DFT results

crystal & method & remark & ΔH‡_298K for a single step [kJ/mol] \\
\hline
gas-phase reaction Sr(NMe2)2 → SrH(NMe2) + MeN=CH2 & ωB97M(2)//PBE0-D3(BJ) & not checked against measurements; the saddle lies below the separated products & 93.9 \\